crystal & space group & system & functional & remark & result \\
\hline
bare (100)-oriented silicon surface with asymmetric dimers in a primitive (2×2) pattern & - & B atom (in C2H6B; bonded to 2 C, and to Si of the surface) of reacted BMe3 (split into C2H6B (on Si) and CH3 (on Si)), coverage 0.85 × 10¹⁴ cm⁻² & r2SCAN ΔSCF on r2SCAN+rVV10 geometries & not checked against measurements; other products may be lower & initial-state part of the B 1s shift (relative to B bonded to 3 C in gaseous BMe3) 1.38 eV \\
zinc-blende SiGe & F-43m & B on Ge's site next to interstitial H, an ordered alloy, charge 0, atom: B with 1 H at 1.35 Å and 3 Si at 2.07 Å, part of the defect & r2SCAN ΔSCF & such values missed their lab check, which had only other elements; one k-point can split like atoms by about 0.3 eV & initial-state contribution to the B 1s core-level shift relative to substitutional B on the Ge site in charge state -1 0.85 eV \\